{"compound": "SiGe5N8", "space_group": "No. 82", "method": "DFT-PBE", "remark": "doubtful: it includes the strain energy of another functional's geometry", "mixing energy relative to Ge3N4 and Si3N4 in the I-43d structure [meV atom⁻¹]": 4.055}